First-principles data

formula	symmetry	system	method	calculated E<sub>P</sub> at the smallest direct gap [eV]
tetragonal Cu<sub>2</sub>CdO<sub>4</sub>	#88	gap: HSE06, wavelength: 589, thickness: 500	r2SCAN	0.00
monoclinic GaAlS<sub>3</sub>	#9	gap: HSE06, wavelength: 589, thickness: 500	r2SCAN	1.39
tetragonal TlBC<sub>4</sub>N<sub>4</sub>	#88	gap: G0W0, wavelength: 589, thickness: 500	r²SCAN+rVV10	2.03
monoclinic SrNb<sub>2</sub>O<sub>6</sub>	#14	gap: HSE06, wavelength: 589, thickness: 500	r2SCAN	0.00
tetragonal ordered Mg<sub>0.5</sub>Cd<sub>0.5</sub>Se	#115	gap: HSE06, wavelength: 589, thickness: 500	r2SCAN	7.04
monoclinic FeAlO(PO<sub>4</sub>)	#14	gap: HSE06, wavelength: 589, thickness: 500	r²SCAN+U	0.01
tetragonal Cs<sub>2</sub>MnF<sub>4</sub>	#139	gap: HSE06, wavelength: 589, thickness: 500	r²SCAN+U	0.00
monoclinic ordered Mg<sub>0.25</sub>Zn<sub>0.75</sub>O	#8	gap: HSE06, wavelength: 589, thickness: 500	r2SCAN	3.23
cubic MgMo<sub>2</sub>O<sub>4</sub>	#227	gap: HSE06, wavelength: 589, thickness: 500	r²SCAN+U	0.01
cubic ordered ZnSe<sub>0.75</sub>S<sub>0.25</sub>	#215	gap: G0W0, wavelength: 589, thickness: 500	r2SCAN	11.94
monoclinic Na<sub>2</sub>ZnNb(PO<sub>4</sub>)<sub>3</sub>	#9	gap: HSE06, wavelength: 589, thickness: 500	r2SCAN	0.01
monoclinic Re<sub>3</sub>Se<sub>4</sub>Br	#14	gap: G0W0, wavelength: 589, thickness: 500	r²SCAN+rVV10	0.00
Mn2TiO4	P4322	gap: HSE06, wavelength: 589, thickness: 500	r²SCAN+U	0.05
triclinic Zn<sub>8</sub>In<sub>8</sub>SbP<sub>7</sub>S<sub>8</sub>	#1	gap: HSE06, wavelength: 589, thickness: 500	r2SCAN	2.55
TlAg15Ga16Se24S8	P1	gap: HSE06, wavelength: 589, thickness: 500	r2SCAN	0.33
orthorhombic Ca<sub>3</sub>PbSe<sub>4</sub>	#47	gap: HSE06, wavelength: 589, thickness: 500	r2SCAN	8.72
tetragonal MgGa<sub>2</sub>GeN<sub>4</sub>	#121	gap: HSE06, wavelength: 589, thickness: 500	r2SCAN	3.84
tetragonal BaMgPF	#129	gap: HSE06, wavelength: 415, thickness: 500	r2SCAN	0.00